Simulation summary

DFT (r2SCAN) predicts that the (101) surface plane of tetragonal TaCo₄Al₅ intermetallic (P4/mmm, no. 123) (11.1-Å-thick slab) has an avg. NN distance rNN of 2.423 Å, a vertical distance between the film's topmost and bottommost nuclei of 10.33 Å and a shortest interatomic distance d_min of 2.310 Å.
PET-OMat-S (machine-learned potential) gives orthorhombic Ru₂Ni₃Pt₅Pd₂ intermetallic (Imm2, no. 44) a modulus of rigidity (Hill average) of 88.96 GPa, a Hill Young's modulus EH of 234.9 GPa, a maximum zone-centre vibrational frequency of the computational cell of 218.5 1/cm, an energy of mixing ΔE_mix (reference states: RuPt₄Pd and RuNi₄Pd, both in space group P4/mmm) of -23.18 meV atom⁻¹, a ν_VRH of 0.320 and a longitudinal acoustic velocity (polycrystalline average) of 4.681 km s⁻¹.
DFT (r2SCAN) predicts that orthorhombic CaW₂B₆ (calcium tungsten boride) (Immm, no. 71) has an electronic density of states near the Fermi level (within about 0.4 eV) of 0.266 states/eV per atom.
DFT-PBEsol gives hexagonal Ag₅Al intermetallic (P6̄2m, no. 189) an electronic density of states near the Fermi level (within about 0.2 eV) of 0.277 states/eV per atom.
MACE-MPA-0 (machine-learned potential) gives the (100) surface plane of orthorhombic Ni₄GeSi (Pmn2₁, no. 31) (3.7-Å-thick slab) a surface formation energy of 1.73 J m⁻².
rev-vdW-DF2 gives cubic MoMnFeAl intermetallic (F4̄3m, no. 216) an electronic density of states near the Fermi level (within about 0.2 eV) of 0.402 states/eV per atom and a mean magnitude of the group velocity on the Fermi surface of 2.048 10⁵ m/s.
DFT-PBEsol gives orthorhombic V₂WSi₆ (vanadium tungsten silicide) (C222, no. 21) a lowest optical-branch frequency at the BZ center (negative for an imaginary mode) of 156.9 1/cm.
SevenNet-l3i5 (machine-learned potential) gives a neutral Sr vacancy in CsSrF3 (P4/mbm) (30-atom cell, from the pure elements) a formation enthalpy of 12.38 eV.
WC gives the (100) surface plane of monoclinic Au₄Ag₅In intermetallic (C2/m, no. 12) (21.7-Å-thick slab) (remark: doubtful: it includes the strain energy of another functional's geometry) a surface formation energy of 1.37 J m⁻².
DFT (r2SCAN) predicts that the (11-20) surface of MnHgTe2 (R-3m) (5.7 Å film) has a work function of 4.93 eV.
DFT (r2SCAN) gives the (112̄0) surface plane of hexagonal Pt₂Zn₄AlSi (platinum zinc aluminum silicide) (P6̄m2, no. 187) (4.2-Å-thick slab) a work function of 4.57 eV.
DFT-PBEsol predicts that Pt8Ag3PdGe4 (Cm) has a formation energy from the elements of -0.24 eV/atom.
PET-OMat-S (machine-learned potential) predicts that hexagonal Ca₃STe₂ (P6₃/mmc, no. 194) (remark: without LO-TO splitting) has a maximum zone-center phonon frequency (no LO-TO splitting) of 260 1/cm.
DFT-PBEsol gives tetragonal Ru₄CoAl₅ intermetallic (P4/mmm, no. 123) a formation energy from the elements of -0.62 eV/atom.
r2SCAN+rVV10 gives a Cl-on-O substitution (site 2 of 4) in triclinic VP₂O₇ (P1, no. 1) (1/28 substitution) a total spin magnetic moment of the cell of 5 μB and a maximum local spin moment of 1.408 μB.
DFT (r2SCAN) gives the (100) surface plane of orthorhombic PtTe₅ (platinum telluride) (Cmmm, no. 65) (4.1-Å-thick slab) (remark: doubtful) an electronic density of states near the Fermi level (within about 0.2 eV) of 0.595 states/eV per atom.
hybrid DFT (HSE06) predicts that the (010) surface plane of orthorhombic La₂FeGe₄ (lanthanum iron germanide) (Amm2, no. 38) (8.7-Å-thick slab) (remark: doubtful) has a work function of 3.86 eV.
hybrid DFT (HSE06) predicts that an atomically thin sheet of HfZrTi₂S₈ (hafnium zirconium titanium sulfide) has an E_vac − E_CBM of 5.42 eV.
DFT (r2SCAN) gives a Bi-on-Zn substitution in spinel ZnGa₂O₄ (1/4 substitution) a substitution energy of 4.80 eV.
HSE12s gives Re substituting for Mg in antifluorite Mg2Ge (Fm-3m) (1 in 16) (remark: doubtful: a hybrid seldom loses a moment, so this one has probably kept a false state from its start) a calculated HOMO-LUMO energy gap ΔEHL of 0.000 eV, a total spin magnetic moment of the cell of 0.000 μB and a maximum local spin moment of 0.000 μB.
DFT (r2SCAN) gives rhombohedral Sr₄MgIn₃ intermetallic (R3̄m, no. 166) a cell length a of 5.769 Å, a cell parameter along the c axis of 28.28 Å, a mass density of 4.396 g cm⁻³, an avg. NN distance rNN of 3.491 Å and an average distance d_avg from Sr to the 8 nearest atoms of 3.535 Å.
DFT (r2SCAN) predicts that the (010) surface plane of monoclinic Ga₃PAs₂ (Cc, no. 9) (11.8-Å-thick slab) has a surface formation energy of 0.81 J m⁻².
hybrid DFT (HSE06) gives tetragonal Pd₈SeS (P4̄, no. 81) a calculated electronic band gap of 0.00 eV.
DFT (r2SCAN) gives a neutral Ta-on-vanadium antisite in hexagonal Ta₄V₃ intermetallic (P6/mmm, no. 191) (supercell of 28 atoms, under vanadium-rich conditions) a formation enthalpy of 0.45 eV.
MS0 predicts that a (0001)-oriented slab of Ta₅Mo₂ intermetallic (film thickness ~13 Å, {111}-oriented with respect to the parent cubic axes, V in place of the outermost Ta) has a magnetization M of 0.34 μB per atom.
vdW-DF3-opt1 predicts that Zr6InAl (Pm-3) has an electronic density of states near the Fermi level (within about 0.4 eV) of 1.114 states/eV per atom.
BEEF-vdW predicts that tetragonal CaMgAgAu₄ intermetallic (I4̄m2, no. 119) has an average volume per atom of 20.8 A^3/atom.
DFT (LDA) gives a neutral Ta vacancy in TaPd6Al (P4/mmm) (32-atom cell, from the pure elements) (remark: doubtful: it includes the strain energy of another functional's geometry) a formation enthalpy of 3.63 eV.
LAK gives a neutral Al-on-Sc antisite in hexagonal ScAl₂P₃ (scandium aluminum phosphide) (P6̄m2, no. 187) (24 atoms per supercell, pure elements as reference) (remark: doubtful: it includes the strain energy of another functional's geometry) a formation enthalpy of 3.20 eV.
HISS predicts that Zr5BSn3 (P63/mcm) has an electronic density of states near the Fermi level (within about 0.4 eV) of 0.490 states/eV per atom.
HISS gives the (100) surface plane of tetragonal Na₂LiPSe₄ (I4̄, no. 82) (7.1-Å-thick slab) a VBM depth below vacuum of 6.73 eV.
DFT (r2SCAN) gives the (110) surface plane of tetragonal CaY₂Pd intermetallic (P4/mmm, no. 123) (7.5-Å-thick slab) a calculated electronic band gap of 0.00 eV.